## Hf<sub>2</sub>Zr<sub>3</sub>S<sub>10</sub>, 2D slab
GGA-PBE results
ionization potential: 6.4 eV